Calculated properties

A neutral P-on-As antisite (site 1 of 4) in In2GaPAs2 (Pm) (24-atom cell, from the pure elements) was studied in DFT (r2SCAN), where its defect formation enthalpy ΔH_f equals -0.03 eV.
Within vdW-DF-C09, the v(S)^0 defect (next to 1 Cd, 1 Mg and 2 Zn) in magnesium cadmium zinc sulfide (MgCdZn4S6) (R3) (relative to the pure elements, supercell of 48 atoms) (remark: doubtful: it includes the strain energy of another functional's geometry) is found to have a defect formation enthalpy ΔH_f of 3.24 eV.
A neutral Ar interstitial in Po (R-3m) (32-atom cell, from the pure elements) was studied in PET-MAD-S 1.6 (machine-learned potential), where its defect formation enthalpy ΔH_f equals 2.99 eV.
A neutral Sb-on-Se antisite (next to 3 Cu) in CuSnSbSe3 (P21/m) (24-atom cell, from the pure elements) was studied in r2SCAN+SOC (remark: doubtful: it includes the strain energy of another functional's geometry), where its defect formation enthalpy ΔH_f equals 1.30 eV.
Within hybrid DFT (HSE06), the Al(Sb)^0 defect (site 2 of 2) in AlGa5N3Sb3 (Cm) (relative to the pure elements, supercell of 36 atoms) is found to have a defect formation enthalpy ΔH_f of 1.64 eV.
The Se(S)^0 defect in ordered HfS0.5Se1.5 (P3m1) (relative to the pure elements, supercell of 24 atoms) was studied in revTPSS (remark: doubtful: it includes the strain energy of another functional's geometry), where its defect formation enthalpy ΔH_f equals 0.33 eV.
Within DFT (PBEsol), a neutral P vacancy (next to 2 Al and 2 Ga) in InGa2Al2P5 (I-4m2) (30-atom cell, from the pure elements) is found to have a defect formation enthalpy ΔH_f of 3.69 eV.
The v(Cu)^0 defect (next to 8 Cu and 6 Zn) in Cu4Zn3 intermetallic (I4/mmm) (35-site supercell, μ_Zn at the Zn-rich limit) was studied in DFT (r2SCAN), where its defect formation enthalpy ΔH_f equals 0.40 eV.
A neutral Ti-on-Bi antisite in TiPd6Bi (P4/mmm) (32-atom cell, from the pure elements) was studied in DFT (PBEsol), where its defect formation enthalpy ΔH_f equals -1.51 eV.
Within DFT (PBEsol), a neutral N-on-C antisite in Cs2FeNiC6N6 (Fm-3m) (32-atom cell, from the pure elements) is found to have a defect formation enthalpy ΔH_f of 0.58 eV.
A neutral P vacancy in In2Ga2PSb3 (P3m1) (32-atom cell, from the pure elements) was studied in DFT (r2SCAN), where its defect formation enthalpy ΔH_f equals 2.57 eV.
Within hybrid DFT (HSE06), the v(Si)^0 defect (site 2 of 3) in strontium lanthanum silicide (SrLaSi3) (Cmcm) (relative to the pure elements, supercell of 30 atoms) (remark: doubtful: it includes the strain energy of another functional's geometry) is found to have a defect formation enthalpy ΔH_f of -0.11 eV.
The Sb(Ga)^0 defect (site 3 of 3) in Ga6AsSb5 (C2) (relative to the pure elements, supercell of 36 atoms) was studied in hybrid DFT (HSE06) (remark: doubtful: it includes the strain energy of another functional's geometry), where its defect formation enthalpy ΔH_f equals 2.27 eV.
Within hybrid DFT (HSE06), the v(Ta)^0 defect (next to 7 Al, 5 Cu and 4 Ta) in Ta3WCu4Al4 intermetallic (Cm) (relative to the pure elements, supercell of 36 atoms) (remark: doubtful: it includes the strain energy of another functional's geometry) is found to have a defect formation enthalpy ΔH_f of 3.47 eV.
The v(Pd)^0 defect (11-fold site) in cobalt palladium arsenide (CoPd5As) (P4/mmm) (relative to the pure elements, supercell of 28 atoms) was studied in DFT (r2SCAN), where its defect formation enthalpy ΔH_f equals 1.25 eV.
The Os(Hf)^0 defect in hafnium osmium phosphide (HfOsP) (P31m) (relative to the pure elements, supercell of 27 atoms) was studied in PET-OMAD-S (machine-learned potential), where its defect formation enthalpy ΔH_f equals 3.40 eV.